Computed values

BGa2Ni3Ti3 [Amm2, #38] (-1% biaxial strain in the (001) plane) was studied in PBEsol, where its length of lattice vector a equals 2.954 Å, its b equals 11.38 Å, its lattice parameter c equals 6.678 Å, its ρ_calc equals 6.955 g cm⁻³, its mean NN distance equals 2.307 Å and its smallest first-neighbour distance of gallium equals 2.416 Å.
Within PBE, Ba2ZrSnO6 [P4/mmm] (-1.2% biaxial strain in the (001) plane) is found to have a length of lattice vector a of 4.163 Å, a lattice parameter c of 8.416 Å, a ρ_calc of 6.611 g cm⁻³, a mean NN distance of 2.254 Å, a smallest first-neighbour distance of tin of 2.081 Å and a first-shell Sn bond distance (max.) of 2.086 Å.
Within LDA, wurtzite AlAs (+1.5% biaxial strain in the (0001) plane) is found to have a length of lattice vector a of 4.042 Å, a lattice parameter c of 6.500 Å, a ρ_calc of 3.680 g cm⁻³, a mean NN distance of 2.456 Å, a smallest first-neighbour distance of arsenic of 2.456 Å and a first-shell As bond distance (max.) of 2.465 Å. Experiment gives unstrained AlAs (zincblende, F-43m) a density of 3.7 g/cm³ (298 K).
Within PBEsol, Fe3MnNiPt [P4mm, #99] (-1.5% biaxial strain in the (001) plane) (remark: doubtful) is found to have a length of lattice vector a of 2.521 Å, a lattice parameter c of 10.78 Å, a ρ_calc of 11.55 g cm⁻³, a mean NN distance of 2.476 Å, a smallest first-neighbour distance of nickel of 2.478 Å and a first-shell Ni bond distance (max.) of 2.521 Å.